Computed values

[DFT-HSE06] MgTlF₃ (space group Pm-3m, #221), Tl-site Cd, substitution level 1/8: computed largest energy gap near the Fermi level = 2.256 eV, computed gap between the highest occupied and lowest unoccupied levels = 1.356 eV, net spin magnetization integrated over the cell = 1 μB, largest atomic spin magnetic moment = 0.523 μB
[HISS] TaPd₃(100) slab (space group Pmmn, #59), slab thickness = 9.1 Å: density of states N(E) averaged over approximately EF ± 0.2 eV = 0.524 states/eV per atom
[r2SCAN+SOC] Ti2VMoC4 (space group R3m), Nb substituting for Ti (site 1 of 2), 1 in 8 (remark: doubtful: it includes the strain energy of another functional's geometry): energy of substitution = 0.5 eV
[PET-OMAD-S (machine-learned potential)] CdZnSeTe (space group P1), neutral Zn vacancy (site 2 of 4), 32-atom cell, from the pure elements: E_form = 2.5 eV
[BLYP] In₄AlN₂As₃ (space group R3m, #160): density of states N(E) averaged over approximately EF ± 0.2 eV = 0.134 states/eV per atom
[DFT-r2SCAN] InMnF₃(100) slab (space group C2/m, #12), slab thickness = 10.8 Å (remark: not the ground state): ionisation energy = 4.7 eV
[DFT-PBEsol] ordered In₀.₂₅Ga₀.₇₅As (space group P3m1, #156), In-site Si, substitution level 1/4 (remark: doubtful): energy of substitution = 0.6 eV
[AM05] Li2MnF5 (space group C2/c), neutral F vacancy (next to 2 Li and 1 Mn), 32-atom cell: computed gap between the highest occupied and lowest unoccupied levels = 0.142 eV
[DFT-PBEsol] K₂Na₂Ag₂SbBi (space group Pm, #6): bulk modulus B = 21 GPa
[DFT-PBEsol] Pd₅Sn₂ (space group C2/c, #15), Sn-site In, substitution level 1/8: energy of substitution = 0.2 eV
[TM] HfTaVC2 (space group R3m), Si substituting for C (next to 3 Ta and 3 V), 1 in 14: density of states N(E) averaged over approximately EF ± 0.4 eV = 0.487 states/eV per atom
[HISS] ordered Hf₀.₂₅Zr₀.₇₅P (space group Pm-3m, #221), neutral Zr vacancy, supercell of 32 atoms: density of states N(E) averaged over approximately EF ± 0.4 eV = 0.357 states/eV per atom
[revTPSS] Sn₂TeS₆ (space group P-31m, #162): electron effective mass = 0.59 m_e
[PBEsol+SOC] AmSb (space group R-3m, #166), Sb-site Cd, substitution level 1/14: net spin magnetization integrated over the cell = 0.000 μB, largest atomic spin magnetic moment = 6.031 μB, max. abs. orbital moment on a single atom = 1.098 μB
[DFT-PBEsol] ordered In₁.₅Ga₀.₅O₃ (space group R-3, #148), Ga-site Zn (site 2 of 2), substitution level 1/4: net spin magnetization integrated over the cell = 1 μB, largest atomic spin magnetic moment = 0.113 μB
[DFT-HSE06] Be₂ZnSe₃(010) slab (space group Cc, #9), slab thickness = 11.3 Å: computed Eg = 3.5 eV
[mBEEF] SnGeSi6 (space group Amm2), neutral Ge vacancy, 64-atom cell, from the pure elements (remark: doubtful: it includes the strain energy of another functional's geometry): E_form = 4.2 eV
[DFT-HSE06] IrSn (space group P-3m1, #164), Sn-site Al, substitution level 1/18: density of states N(E) averaged over approximately EF ± 0.4 eV = 0.294 states/eV per atom
[DFT-PBEsol] YSc₅Ni₂Zn₄ (space group C2/m, #12): density of states N(E) averaged over approximately EF ± 0.4 eV = 0.728 states/eV per atom, shear modulus (VRH average) = 41.20 GPa, Hill Young's modulus EH = 107.1 GPa, highest Gamma-point phonon wavenumber of the calculated cell = 251.8 cm-1, energy of mixing ΔE_mix (reference states: Sc₃NiZn₂ and Y₃NiZn₂, both in space group Cmmm) = 8.723 meV atom⁻¹, νH = 0.300
[PET-OMAD-S (machine-learned potential)] InYZn (space group P-62m): c44 = 56.50 GPa, highest Gamma-point phonon wavenumber of the calculated cell = 179.8 cm-1, νH = 0.274, isotropic aggregate VP = 4.104 km s⁻¹, transverse wave speed cT in a polycrystalline solid = 2.290 km s⁻¹, ΘD (elastic) = 272.9 K
[DFT-r2SCAN] ZrSeTe, neutral Te vacancy in a sheet, vs. pure elements, 48 atoms/cell: E_form = 2.3 eV
[PET-OMAD-S (machine-learned potential)] LiScIrSb (space group F-43m): volume = 16 Å³ per atom
[SOGGA] modified-fluorite RuO₂, Ru-site Cr, substitution level 1/8: density of states N(E) averaged over approximately EF ± 0.4 eV = 0.569 states/eV per atom, spin polarization near the Fermi level = -3.46 %, net spin magnetization integrated over the cell = 2.051 μB, largest atomic spin magnetic moment = 2.317 μB
[DFT-PBEsol] ScPtSn (space group P-62m, #189): reflectance at 589 nm = 53.67 %, RI at 589 nm = 4.343, extinction coefficient at 589 nm = 2.991, RI at 193 nm = 1.600, extinction coefficient at 193 nm = 2.408